Calculations on Li2RuSi3 in P63/mmc with r2SCAN meta-GGA yield a shear modulus of elasticity of 65 GPa and a tensile modulus of 163 GPa.